{"compound": "Cd2ZnTe3", "space_group": "P3m1", "system": "(11-20) face, 9.1 Å film", "method": "AM05", "E_vac − E_VBM [eV]": 5.30}
{"compound": "CrO2", "system": "thin (001)-oriented layer, about 7 Å thick", "method": "r²SCAN", "E_vac − E_VBM [eV]": 6.41}
{"compound": "wurtzite CdTe", "space_group": "P63mc", "system": "(10-10) surface, 4.0 Å film", "method": "PBE", "E_vac − E_VBM [eV]": 5.22, "expt.": "CdTe (phase not stated): ionisation energy 5.78 eV (photothreshold)"}
{"compound": "wurtzite SiGe", "system": "(10-10) face, 10.3 Å film, hydrogen-capped", "method": "PBE", "E_vac − E_VBM [eV]": 4.44}